We ran r2SCAN meta-GGA on neutral S on the Cu site in CuCrS$_{2}$ (copper chromium disulfide) (space group No. 160) ((0001) biaxial strain ε = +3%, 28-atom cell, relative to the pure elements) (remark: doubtful: it includes the strain energy of another functional's geometry) and found that its formation energy E$_{f}$ is 2.2 eV. When a neutral Li vacancy in ZnLi (space group No. 123) (32-atom host supercell, Zn-rich regime) is calculated with GGA-PBEsol, the formation energy E$_{f}$ is 0.7 eV. When neutral Te on the S site in ordered GeS$_{0.5}$Te$_{0.5}$ (space group No. 8) (vs. pure elements, 36 atoms/cell) is calculated with SevenNet-l3i5 (machine-learned potential), the formation energy E$_{f}$ is 0.4 eV. We ran r²SCAN+rVV10 on a neutral O vacancy in Sc$_{3}$GaO$_{6}$ (space group No. 148) (vs. pure elements, 40 atoms/cell) (remark: doubtful: it includes the strain energy of another functional's geometry) and found that its formation energy E$_{f}$ is 6.2 eV.